GeNbSe [P4/nmm] by r2SCAN+rVV10 -> crystal density 7.04 g/cm3, E_compound − E_competing phases 124 meV per atom, crystal binding energy relative to isolated atoms 5.10 eV atom⁻¹, density of states at the Fermi energy 0.45 per eV per atom
Li₂PbO₂ [C2/c] by DFT-r2SCAN -> crystal density 7.01 g/cm3, E_compound − E_competing phases 52 meV per atom, crystal binding energy relative to isolated atoms 3.95 eV atom⁻¹
CoNiSi2 [P21/m] by DFT-r2SCAN -> crystal density 6.16 g/cm3, E_compound − E_competing phases 30 meV per atom, crystal binding energy relative to isolated atoms 5.13 eV atom⁻¹, density of states at the Fermi energy 0.33 per eV per atom
Ni₁₆GaSi₃₁ [I4̄3m] by DFT-r2SCAN -> crystal density 5.00 g/cm3, E_compound − E_competing phases -3 meV per atom, crystal binding energy relative to isolated atoms 4.98 eV atom⁻¹, density of states at the Fermi energy 0.25 per eV per atom
Bi₂Zr₅O₁₃ [P2₁/c] by DFT-r2SCAN -> crystal density 6.85 g/cm3, crystal binding energy relative to isolated atoms 6.59 eV atom⁻¹
Zr2Ga [P63/mmc] by DFT-r2SCAN -> crystal density 6.99 g/cm3, E_compound − E_competing phases 40 meV per atom, crystal binding energy relative to isolated atoms 5.23 eV atom⁻¹, density of states at the Fermi energy 0.94 per eV per atom
BaLu₂Hf₄S₁₂ [P1̄] by r2SCAN+rVV10 -> crystal density 5.51 g/cm3, E_compound − E_competing phases 18 meV per atom, crystal binding energy relative to isolated atoms 5.98 eV atom⁻¹
PaOI3 [C2/m] by r2SCAN+rVV10 -> crystal density 5.69 g/cm3, E_compound − E_competing phases 56 meV per atom, crystal binding energy relative to isolated atoms 4.65 eV atom⁻¹
Ag2Pd2O7 [Imma] by DFT-r2SCAN -> crystal density 7.23 g/cm3, E_compound − E_competing phases 114 meV per atom, crystal binding energy relative to isolated atoms 3.30 eV atom⁻¹, density of states at the Fermi energy 0.39 per eV per atom
NaLaVO4 [P4/nmm] by DFT-r2SCAN -> crystal density 5.14 g/cm3, E_compound − E_competing phases 36 meV per atom, crystal binding energy relative to isolated atoms 5.96 eV atom⁻¹
LaY₃Hf₂Ta₂N₁₀ [P1] by DFT-r2SCAN -> crystal density 8.84 g/cm3, E_compound − E_competing phases 26 meV per atom, crystal binding energy relative to isolated atoms 6.87 eV atom⁻¹
Ni₁₁Mn₂O₁₃ [P1̄] by r2SCAN+U -> crystal density 6.55 g/cm3, E_compound − E_competing phases 7 meV per atom